Simulation summary

Within DFT (PBE), InTl3C3 in P-6m2, no. 187 is found to have a near-Fermi-level density of states (DOS, window half-width ≈ 0.2 eV) of 0.193 states/eV per atom.
ScCu2 in I4/mmm, no. 139 (at 10 GPa) was studied in r2SCAN meta-GGA, where its near-Fermi-level density of states (DOS, window half-width ≈ 0.2 eV) equals 0.332 states/eV per atom and its avg. Fermi velocity vF equals 5.537 10⁵ m/s.
Within PBEsol+SOC, Ce in P63/mmc, no. 194 is found to have a near-Fermi-level density of states (DOS, window half-width ≈ 0.2 eV) of 2.871 states/eV per atom and an avg. Fermi velocity vF of 2.425 10⁵ m/s.
Within r2SCAN+D3(BJ), AlSb in I-4m2, no. 119 is found to have a near-Fermi-level density of states (DOS, window half-width ≈ 0.2 eV) of 0.360 states/eV per atom and an avg. Fermi velocity vF of 12.07 10⁵ m/s.
NbTiSe3Te in P3m1, no. 156 (+0.75% biaxial strain in the (0001) plane) was studied in r2SCAN+rVV10 (remark: doubtful: the average over energy may be far from the value at the Fermi level itself, and can even change the other way), where its near-Fermi-level density of states (DOS, window half-width ≈ 0.2 eV) equals 0.791 states/eV per atom.
ScHfFe4 in F-43m (+1.5% biaxial strain in the (110) plane) was studied in DFT (PBEsol), where its near-Fermi-level density of states (DOS, window half-width ≈ 0.2 eV) equals 0.770 states/eV per atom, its degree of spin polarisation around EF equals 18.03 %, its highest spin moment of any atom equals 1.715 μ_B and its average in-plane normal stress (+ tensile, − compressive) equals 4.210 GPa.
Within WC, CGeSi in Imma is found to have a near-Fermi-level density of states (DOS, window half-width ≈ 0.2 eV) of 0.151 states/eV per atom.
Within revPBE, MgY2NiCd in Cmmm, no. 65 (on the lattice of MgY2NiCu) is found to have a near-Fermi-level density of states (DOS, window half-width ≈ 0.2 eV) of 0.936 states/eV per atom.
Within DFT (PBE), a sheet of Ni2SeTe is found to have a near-Fermi-level density of states (DOS, window half-width ≈ 0.2 eV) of 0.966 states/eV per atom.
Within DFT-LDA, PbGe3 in P3m1 is found to have a near-Fermi-level density of states (DOS, window half-width ≈ 0.2 eV) of 0.178 states/eV per atom and an avg. Fermi velocity vF of 4.662 10⁵ m/s.
InGa2N2As in P3m1, no. 156 (-3% biaxial strain in the (11-20) plane, other dimensions held) was studied in PBE+SOC, where its near-Fermi-level density of states (DOS, window half-width ≈ 0.2 eV) equals 0.099 states/eV per atom.
Within DFT (PBE), ZrSiSe4 in P-4m2, no. 115 (at 4 GPa) is found to have a near-Fermi-level density of states (DOS, window half-width ≈ 0.2 eV) of 0.185 states/eV per atom.
Within r2SCAN+rVV10, VWN2Se2 in P4/mmm, no. 123 (+3% biaxial strain in the (001) plane) (remark: doubtful: the average over energy may be far from the value at the Fermi level itself, and can even change the other way) is found to have a near-Fermi-level density of states (DOS, window half-width ≈ 0.2 eV) of 0.408 states/eV per atom and a degree of spin polarisation around EF of 7.62 %.
AuZnP3 in C2/m, no. 12 (-1.5% uniaxial strain along [100]) was studied in DFT (PBEsol), where its near-Fermi-level density of states (DOS, window half-width ≈ 0.2 eV) equals 0.261 states/eV per atom, its strain energy per atom equals 1.332 meV atom⁻¹ and its stress along the uniaxial loading direction (positive for tension) equals -1.461 GPa.
Within AM05, TaNb3P4 in Pm (+1% uniaxial strain along [001], other dimensions held) is found to have a near-Fermi-level density of states (DOS, window half-width ≈ 0.2 eV) of 0.717 states/eV per atom.
Within r2SCAN meta-GGA, InAuO in Cmme (at 6 GPa) is found to have a near-Fermi-level density of states (DOS, window half-width ≈ 0.2 eV) of 0.089 states/eV per atom.
CeRu2Si2 in I4/mmm, no. 139 (-1% biaxial strain in the (001) plane) was studied in DFT (PBEsol) (remark: doubtful), where its near-Fermi-level density of states (DOS, window half-width ≈ 0.2 eV) equals 1.142 states/eV per atom.
TaMoS4 in Pm was studied in DFT-LDA, where its near-Fermi-level density of states (DOS, window half-width ≈ 0.2 eV) equals 0.449 states/eV per atom.
Within DFT (PBE), FeNi2 in Cmmm, no. 65 is found to have a near-Fermi-level density of states (DOS, window half-width ≈ 0.2 eV) of 0.833 states/eV per atom, a degree of spin polarisation around EF of -62.56 % and a highest spin moment of any atom of 2.805 μ_B.
beta-WB in Cmcm (at 10 GPa) was studied in DFT (PBE), where its near-Fermi-level density of states (DOS, window half-width ≈ 0.2 eV) equals 0.387 states/eV per atom and its avg. Fermi velocity vF equals 6.876 10⁵ m/s.
Within DFT (PBE), rutile IrO2 is found to have a near-Fermi-level density of states (DOS, window half-width ≈ 0.2 eV) of 0.476 states/eV per atom.
NbWO4 in Cmmm, no. 65 was studied in DFT (PBE), where its near-Fermi-level density of states (DOS, window half-width ≈ 0.2 eV) equals 0.467 states/eV per atom.
Within DFT (PBE), BaSnO2S in P4mm, no. 99 (remark: doubtful) is found to have a near-Fermi-level density of states (DOS, window half-width ≈ 0.2 eV) of 0.036 states/eV per atom.
Within MS2, an ultrathin sheet of ZrTe2 (+1% uniaxial strain along a shortest lattice vector) is found to have a near-Fermi-level density of states (DOS, window half-width ≈ 0.2 eV) of 0.263 states/eV per atom.
TaNb3C4 in Imm2 (on the lattice of TaNb3N4) was studied in revPBE, where its near-Fermi-level density of states (DOS, window half-width ≈ 0.2 eV) equals 0.765 states/eV per atom.
Within DFT (PBEsol), VPtNi in Imm2, no. 44 is found to have a near-Fermi-level density of states (DOS, window half-width ≈ 0.2 eV) of 0.830 states/eV per atom and an avg. Fermi velocity vF of 3.494 10⁵ m/s.
RuPtNi2Ge4 in Pm, no. 6 (-1.2% biaxial strain in the (001) plane) was studied in DFT (PBEsol), where its near-Fermi-level density of states (DOS, window half-width ≈ 0.2 eV) equals 0.318 states/eV per atom, its strain energy per atom equals 3.223 meV atom⁻¹ and its average in-plane normal stress (+ tensile, − compressive) equals -2.978 GPa.
Within LAK, Pt4GeSi3 in Pm, no. 6 is found to have a near-Fermi-level density of states (DOS, window half-width ≈ 0.2 eV) of 0.212 states/eV per atom.
Ti3Ir3GeSi2 in P-6 was studied in BLYP, where its near-Fermi-level density of states (DOS, window half-width ≈ 0.2 eV) equals 0.755 states/eV per atom.
Within DFT (PBEsol), WSe3 in Pm-3m, no. 221 is found to have a near-Fermi-level density of states (DOS, window half-width ≈ 0.2 eV) of 0.681 states/eV per atom and an avg. Fermi velocity vF of 6.000 10⁵ m/s.
TiNbRu2 in P4/mmm was studied in PBE+rVV10L, where its near-Fermi-level density of states (DOS, window half-width ≈ 0.2 eV) equals 0.800 states/eV per atom and its avg. Fermi velocity vF equals 3.300 10⁵ m/s.
Within WC, SnRuAs2 in R3m, no. 160 is found to have a near-Fermi-level density of states (DOS, window half-width ≈ 0.2 eV) of 0.604 states/eV per atom and an avg. Fermi velocity vF of 4.732 10⁵ m/s.